Calculated properties

[r2SCAN meta-GGA] hexagonal Mn3Ge (space group P63/mmc), ε_[0001] = -1.5%, uniaxial (remark: without LO-TO splitting): top zone-centre optical mode = 274 cm⁻¹
[HSE06 hybrid DFT] tetragonal ZnFeY2C (space group P4/mmm), ε_[110] = +2.4%, uniaxial (remark: without LO-TO splitting): top zone-centre optical mode = 688 cm⁻¹
[HSE06 hybrid DFT] Rb2NaNbO4 (space group I-42m) (remark: without LO-TO splitting): top zone-centre optical mode = 826 cm⁻¹
[PET-OMat-S+D3(BJ) (machine-learned potential)] Sn3PtS6Se2 (space group P3m1), -1.2% uniaxial strain along [11-20] (remark: without LO-TO splitting): top zone-centre optical mode = 352 cm⁻¹
[r2SCAN meta-GGA] orthorhombic AuRb2As (space group Cmcm) (remark: without LO-TO splitting): top zone-centre optical mode = 204 cm⁻¹
[r2SCAN meta-GGA] Ba4N2HI (space group R-3m), +2.25% uniaxial strain along [0001], other dimensions held (remark: without LO-TO splitting): top zone-centre optical mode = 679 cm⁻¹
[PET-OMAD-S (machine-learned potential)] tetragonal LaSr2Ba (space group P4/mmm) (remark: doubtful: it relaxed to a cell whose proportions differ from the given one's by over 8%; without LO-TO splitting): top zone-centre optical mode = 96 cm⁻¹
[DFT (PBEsol)] tetragonal Cu3Au2 (space group I4/mmm), under 6 GPa (remark: without LO-TO splitting): top zone-centre optical mode = 229 cm⁻¹